PBEsol ΔSCF on r²SCAN+rVV10 geometries predicts that an N atom (in C8H23HfN4; bonded to H, N and Hf; accepting an H bond from O) of the adsorbed product of the step O-Hf(NEtMe)3* + Me2NNH2 → O-Hf(NEtMe)2(NHNMe2)* + HNEtMe (earlier: Hf(NEtMe)4 binds at O-H and loses NEtMe as HNEtMe) on α-cristobalite SiO2(101) surface with 4.9 single silanol groups per nm² (surface concentration Γ = 0.61 nm⁻²) (remark: its lab check passed, but had no case like this; the product may have lower forms) has a core-level N 1s binding energy (from the vacuum level of the adsorbate-free surface, calibrated to one measured line) of 403.77 eV.